First-principles data

Zr2VZn in P4/mmm | r2SCAN | average atomic basin volume of zirconium from Bader analysis 17.6 Å^3 | average atomic basin volume of vanadium from Bader analysis 20.1 Å^3 | average atomic basin volume of zinc from Bader analysis 20.6 Å^3
CeAgSn in P63mc | r2SCAN | average atomic basin volume of cerium from Bader analysis 22.9 Å^3 | average atomic basin volume of silver from Bader analysis 24.4 Å^3 | average atomic basin volume of tin from Bader analysis 30.4 Å^3
ZnFe2O4 in P3m1 | r²SCAN+U | average atomic basin volume of zinc from Bader analysis 10.4 Å^3 | average atomic basin volume of iron from Bader analysis 7.7 Å^3 | average atomic basin volume of oxygen from Bader analysis 12.4 Å^3
SrCaAg in I4mm | r2SCAN | average atomic basin volume of strontium from Bader analysis 26.8 Å^3 | average atomic basin volume of calcium from Bader analysis 29.5 Å^3 | average atomic basin volume of silver from Bader analysis 46.0 Å^3
BaNb8O14 in Pbam | r2SCAN | average atomic basin volume of barium from Bader analysis 21.7 Å^3 | average atomic basin volume of niobium from Bader analysis 11.2 Å^3 | average atomic basin volume of oxygen from Bader analysis 12.6 Å^3
RbK3Cd2Sn2 in Pm | r2SCAN | average atomic basin volume of rubidium from Bader analysis 33.2 Å^3 | average atomic basin volume of potassium from Bader analysis 26.8 Å^3 | average atomic basin volume of cadmium from Bader analysis 40.7 Å^3 | average atomic basin volume of tin from Bader analysis 58.2 Å^3
SrLa2Au2 in P4/mbm | r2SCAN | average atomic basin volume of strontium from Bader analysis 25.7 Å^3 | average atomic basin volume of lanthanum from Bader analysis 26.6 Å^3 | average atomic basin volume of gold from Bader analysis 36.0 Å^3
CoRhTeO6 in P-31c | r²SCAN+U | average atomic basin volume of cobalt from Bader analysis 9.4 Å^3 | average atomic basin volume of rhodium from Bader analysis 10.9 Å^3 | average atomic basin volume of tellurium from Bader analysis 8.8 Å^3 | average atomic basin volume of oxygen from Bader analysis 11.7 Å^3
Fe3Ni3Ir2 in Immm | r2SCAN | average atomic basin volume of iron from Bader analysis 10.5 Å^3 | average atomic basin volume of nickel from Bader analysis 11.4 Å^3 | average atomic basin volume of iridium from Bader analysis 15.8 Å^3
KEu(SeO4)2 in P-1 | r2SCAN | average atomic basin volume of potassium from Bader analysis 19.8 Å^3 | average atomic basin volume of europium from Bader analysis 15.1 Å^3 | average atomic basin volume of selenium from Bader analysis 8.0 Å^3 | average atomic basin volume of oxygen from Bader analysis 15.8 Å^3
Ba6Au5Ge in Cmmm | r2SCAN | average atomic basin volume of barium from Bader analysis 27.6 Å^3 | average atomic basin volume of gold from Bader analysis 36.3 Å^3 | average atomic basin volume of germanium from Bader analysis 37.9 Å^3
Ta6MnRu5 in Immm | r2SCAN | average atomic basin volume of tantalum from Bader analysis 13.8 Å^3 | average atomic basin volume of manganese from Bader analysis 13.1 Å^3 | average atomic basin volume of ruthenium from Bader analysis 18.1 Å^3